DFT results

HSE06 hybrid DFT run on monoclinic ZrNbO4 [C2/m] finished: theoretical direct gap Eg^dir = 1.36 eV
HSE06 hybrid DFT run on CsVN2 [Fd-3m] finished: theoretical direct gap Eg^dir = 1.28 eV, theoretical band-gap energy (incl. SOC) = 1.25 eV
PBE0 run on ZnHfF6 [Fm-3m] finished: theoretical direct gap Eg^dir = 9.88 eV, ρ = 4.53 g/cc, energy above the convex hull of competing phases = -31 meV atom⁻¹
HSE06 hybrid DFT run on α-K2Hg3Ge2S8 finished: theoretical direct gap Eg^dir = 3.15 eV
HSE06 hybrid DFT run on Pr2Sn2O7 [Fd-3m] (remark: 4f levels left out) finished: theoretical direct gap Eg^dir = 4.39 eV, theoretical band-gap energy (incl. SOC) = 4.38 eV
HSE06 hybrid DFT run on monoclinic Mg2TeO5 [C2/c] finished: theoretical direct gap Eg^dir = 4.62 eV
HSE06 hybrid DFT run on tetragonal Li2CdSiSe4 [I-42m] finished: theoretical direct gap Eg^dir = 3.00 eV, theoretical band-gap energy (incl. SOC) = 2.87 eV
HSE06 hybrid DFT run on orthorhombic Bi2SiO5 [Cmc2_1] finished: theoretical direct gap Eg^dir = 4.04 eV
HSE06 hybrid DFT run on KNa2Sb [Fm-3m] finished: theoretical direct gap Eg^dir = 1.50 eV [experimental value: band gap 1.0 eV (cubic, p-type photocathode)]
HSE06 hybrid DFT run on BaGe4O9 [P321] finished: theoretical direct gap Eg^dir = 5.20 eV
HSE06 hybrid DFT run on orthorhombic BaTe2O6 [Cmcm] finished: theoretical direct gap Eg^dir = 3.97 eV
HSE06+D3 run on orthorhombic ZnAlON [Pmc2_1] finished: theoretical direct gap Eg^dir = 3.99 eV, ρ = 4.71 g/cc, energy above the convex hull of competing phases = 21 meV atom⁻¹